Calculated properties

Compound; Symmetry; Case; Functional; Remark; Substitution energy E_sub [eV]
Cd5S3Se2; Cm, #8; point defect Te_S (site 1 of 2), 1 in 9; HSE06; doubtful: it includes the strain energy of another functional's geometry; 0.5
Cu2C3S3; P-1, #2; point defect Rh_S (site 1 of 3), 1 in 12; PBEsol; -; 2.8
La2Au3AgSi4; P-4m2; Pd substituting for Au (5-fold site), 1 in 12; r²SCAN; -; -0.8
Nb3V2C2N3; P3m1; Mo substituting for Nb (site 1 of 3), 1 in 12; r²SCAN; -; 0.3
Ti2NiB2; P4/mbm, #127; point defect Al_Ni, 1 in 8; r²SCAN; -; 0.1
ScNi6Ge4; P-6m2; Ga substituting for Ge (9-fold site), 1 in 12; SOGGA11; doubtful: it includes the strain energy of another functional's geometry; 0.3
copper germanium telluride; Cm, #8; point defect Sn_Ge, 1 in 5; PET-OMAD-S (machine-learned potential); -; -0.2
ScAl5N6; P3m1, #156; point defect Ge_Al (site 1 of 5), 1 in 20; HSE06; -; 4.1